Computed values

* otherwise H-saturated diamond(001)-2×1 slab, reaction B(CH3)3(g) → B(CH3)2* + CH3* (dissociative adsorption) at the two atoms of one dimer (bare C and bare C), 1.01 nm² surface cell: r2SCAN+rVV10 d(B–C) at the TS (bond formed) 1.94 Å, R(C-C) in the transition-state geometry, new bond 2.47 Å, TS bond length of the B–C bond that is cleaved 1.68 Å, lower bound on the magnitude of the imaginary frequency at the transition state 144 cm-1